We ran r²SCAN with independent particles and HSE06's gap, at long wavelengths on tetragonal CaCdBe(SO₄)F₄ (I4̄m2, tetragonal) (gap: HSE06, wavelength: 589, thickness: 500) and found that its static refractive index in the independent-particle approximation is 1.55 and its static birefringence Δn (IPA) is 0.043.
We ran HSE06 hybrid DFT on Na2SiTeSe2 (Cmc21) and found that its calculated lowest direct bandgap is 2.94 eV and its bandgap calculated with spin–orbit coupling (SOC) is 2.86 eV.
We ran r2SCAN meta-GGA on cubic W₁₇Re₁₂ (I4̄3m, cubic) and found that its cell volume per atom is 16 Å3/atom.
When orthorhombic CaCoP (Pnma, orthorhombic) is calculated with r2SCAN meta-GGA, the magnetic moment per atom is 0.0 μ_B/atom.